{"formula": "C12H14N4O6Zn", "sg": "P-1", "case": "at 2 GPa", "xc": "r2SCAN+D3(BJ)", "remark": "without LO-TO splitting", "top zone-centre optical mode [cm-1]": 3421}
{"formula": "Si5Ge4Sn", "sg": "Imm2", "case": "+2.4% [001] uniaxial strain", "xc": "HSE06", "longest Si bond length in the first coordination shell [Å]": 2.560, "mean transverse strain ε_trans [%]": -0.617}
{"formula": "PrNiSi", "sg": "P4/nmm", "xc": "PET-OMat-S (machine-learned potential)", "lowest ω_opt(Γ) (< 0 if imaginary) [cm-1]": 100.0}
{"formula": "GaBPAs", "sg": "R3m", "case": "+2.4% (0001) biaxial strain", "xc": "HSE06", "computed direct gap Eg,dir [eV]": 1.705, "ΔE vs. the undeformed cell [meV per atom]": 14.11, "mean in-plane stress σ∥ (positive = tensile) [GPa]": 5.402}
{"formula": "Ga2Al3P5", "sg": "Cm", "xc": "r2SCAN", "computed direct gap Eg,dir [eV]": 2.378}
{"formula": "MgSc2SiSe6", "sg": "R-3", "xc": "SevenNet-0 (machine-learned potential)", "atomic volume [Å^3/atom]": 23}
{"formula": "B2 ScSb", "xc": "vdW-DF-cx", "remark": "doubtful", "mean Fermi velocity ⟨vF⟩ [10⁵ m/s]": 2.893}
{"formula": "B7As3Sb4", "sg": "R3", "case": "-2.4% (0001) biaxial strain", "xc": "PBEsol", "harmonic average of the effective mass of holes over crystal directions [m0]": 0.239, "mean in-plane stress σ∥ (positive = tensile) [GPa]": -8.118}
{"formula": "CaLaN", "sg": "P4/nmm", "case": "at the lattice parameters of BaLaN", "xc": "PBEsol", "D(E) averaged from about 0.2 eV below to about 0.2 eV above EF [states/eV per atom]": 0.543}
{"formula": "AgCuSe2", "sg": "P21/c", "xc": "WC", "computed band gap [eV]": 0.0}
{"formula": "In3AlN2As2", "sg": "Pmm2", "xc": "r2SCAN", "D(E) averaged from about 0.2 eV below to about 0.2 eV above EF [states/eV per atom]": 0.135}
{"formula": "BaAs2O6", "sg": "C2/c", "xc": "r2SCAN", "remark": "doubtful", "harmonic average of the effective mass of holes over crystal directions [m0]": 2.043}